Simulation summary

| Compound | Space group | Method | Remark | Enthalpy of mixing ΔH_mix from the P212121 end members BaSiO3 and BaGeO3 [meV per atom] |
|---|---|---|---|---|
| monoclinic Ba2GeO6Si | P21 | WC | doubtful: it includes the strain energy of another functional's geometry | 5.067 |